Calculated properties

PBE0-D3(BJ) run on gaseous Zn(iPr-fmd)2, iPr-fmd: N,N'-diisopropylformamidinato finished: d(Zn-N), centre to ligand = 2.032 angstrom, partial charge on the central Zn from IAO population analysis = 1.40 e, Bader partial charge on the Zn centre = 1.21 e